DFT results

Formula & Case & Theory & Remark & Piezoelectric constant e33 [C/m²] & Piezoelectric constant e31 [C/m²] & Piezoelectric constant e32 [C/m²] & Piezoelectric constant e15 [C/m²] & Piezoelectric constant e24 [C/m²] \\
\hline
Si-doped polar orthorhombic HfO$_{2}$ (Pca2₁) with Si on 6.25% of cation sites & biaxially strained (-2%) (001) film, one Hf$_{30}$Si$_{2}$O$_{64}$ special quasi-random supercell, monodomain state, direction 1 the long axis and direction 3 the polar axis, with P measured from fluorite & r2SCAN+rVV10 & not checked against measurements & -0.97 & -2.39 & -2.33 & -0.39 & 1.01 \\